First-principles data

Within DFT-HSE06, nickel replacing magnesium (Ni_Mg) in MgO [Fm-3m] (charge -1, spin 1/2, about D2h symmetry, nucleus: Mg with 6 O at 1.99 to 2.12 Å, 4.23 Å from the atom with the most spin, mean of 2 alike) is found to have a CQ(²⁵Mg) of -5.83 MHz, an asymmetry parameter of the electric-field-gradient (EFG) tensor of 0.05 and a Voronoi spin population of the atom of 0.001 electrons.